1. NbSnS2Se2 (space group Cm), +3.6% shear strain between [010] and [100]: PBE+D3(BJ) density of electronic states g(E) within roughly 0.2 eV on either side of the Fermi level 0.357 states/eV per atom, strain energy per atom 1.477 meV atom⁻¹, shearing stress 0.805 GPa